{"compound": "β-carborundum", "system": "Ru_Si, 3C polytype, charge +1, spin 1/2, about D2d symmetry, nucleus: Ru with 4 C at 1.96 Å, part of the defect and with the most spin", "method": "PBEsol on HSE06 geometries", "net spin on the atom (in its Voronoi cell) [electrons]": 0.551}
{"compound": "monoclinic hafnium(IV) oxide", "system": "(W_Hf–Y_Hf) defect complex, charge -1, spin 1, about C1 symmetry, nucleus: Y with 7 O at 2.17 to 2.36 Å, part of the defect, 3.31 Å from the atom with the most spin", "method": "PBEsol on HSE06 geometries", "net spin on the atom (in its Voronoi cell) [electrons]": 0.003}